Within r²SCAN, the (110) zinc-blende ClCu surface (3.8 Å film) is found to have a surface energy σ of 0.14 J/m². The (100) surface of RhIrO4 (Cmmm) (9.6 Å film) was studied in PBE, where its surface energy σ equals 1.51 J/m². the (110) B4Cr surface (Immm, #71) (9.7 Å film) was studied in PBEsol (remark: doubtful), where its surface energy σ equals 2.66 J/m². Within r²SCAN, the (10-10) MoP surface (P6_3/mmc, #194) (14.0 Å film) is found to have a surface energy σ of 1.48 J/m². Within PET-OMat-S (machine-learned potential), the (100) GeO4Ti surface (Imm2, #44) (3.7 Å film) is found to have a surface energy σ of 0.31 J/m². Within PBEsol, the (11-20) ordered Mg0.5Cd0.5Te surface (R3m, #160) (9.2 Å film) is found to have a surface energy σ of 0.31 J/m². the (10-10) ordered CsCl0.5I0.5 surface (R-3m, #166) (10.1 Å film) was studied in MACE-MPA-0 (machine-learned potential), where its surface energy σ equals 0.27 J/m². Within PBEsol, the (0001) surface of hcp Cd (P63/mmc) (5.6 Å film) is found to have a surface energy σ of 0.38 J/m². As measured, Cd (phase not stated) has a mean surface energy of 0.675 J/m² (563 to 573 K). Within WC, the (110) surface of AlSb (F-43m) (6.5 Å film) (remark: doubtful: it includes the strain energy of another functional's geometry) is found to have a surface energy σ of 0.66 J/m². the (010) CoGeNiSi surface (Pmc2_1, #26) (5.8 Å film) was studied in PBE (remark: doubtful: it includes the strain energy of another functional's geometry), where its surface energy σ equals 2.00 J/m². the (010) ordered ScTa0.5Nb0.5O4 surface (Cmmm, #65) (6.9 Å film) was studied in PBE, where its surface energy σ equals 0.30 J/m². Within PBE, the (11-20) surface of wurtzite InN (P63mc) (5.4 Å film) is found to have a surface energy σ of 1.30 J/m². A (100)-oriented surface of ordoñezite (O6Sb2Zn) (9.4 Å film) was studied in PET-OMAD-S (machine-learned potential), where its surface energy σ equals 1.16 J/m². the (100) ordered CdSe0.6Te0.4 surface (Imm2, #44) (6.8 Å film) was studied in PBE, where its surface energy σ equals 0.26 J/m². A (110)-oriented surface of stishovite (O2Si) (14.8 Å film) was studied in PBEsol, where its surface energy σ equals 1.40 J/m². In the lab, O2Si (phase not stated) shows a mean surface energy of 0.3 J/m². Within PBE, the (11-20) ilmenite CdO3Sn surface (R-3, #148) (8.2 Å film) (remark: doubtful: it includes the strain energy of another functional's geometry) is found to have a surface energy σ of 1.02 J/m². Within rVV10, the (010) CN2Ta2V surface (Amm2, #38) (17.8 Å film) (remark: doubtful: it includes the strain energy of another functional's geometry) is found to have a surface energy σ of 3.64 J/m². Within PBEsol, the (010) AlB2MnV surface (Amm2, #38) (5.8 Å film) (remark: doubtful) is found to have a surface energy σ of 3.44 J/m². Within PBE, the (110) surface of rock-salt ZrN (Fm-3m) (9.8 Å film) is found to have a surface energy σ of 2.51 J/m². Within PBE, the (110) CoNbPb surface (F-43m, #216) (8.5 Å film) is found to have a surface energy σ of 1.77 J/m². Within SCAN, the (001) In surface (Cmce, #64) (12.6 Å film) (remark: doubtful: it includes the strain energy of another functional's geometry) is found to have a surface energy σ of 0.53 J/m². When In (I4/mmm) is measured, the mean surface energy is 0.6 J/m². The (100) surface of CaPd2Ge2 (I4/mmm) (6.5 Å film) was studied in r²SCAN (remark: doubtful: it includes the strain energy of another functional's geometry), where its surface energy σ equals 1.08 J/m². Within PBE, the (11-20) ordered AlP0.25As0.5Sb0.25 surface (P3m1, #156) (8.2 Å film) is found to have a surface energy σ of 0.53 J/m². the (001) NaSb surface (P2_1/c, #14) (16.4 Å film) was studied in PW91 (remark: doubtful: it includes the strain energy of another functional's geometry), where its surface energy σ equals 0.19 J/m².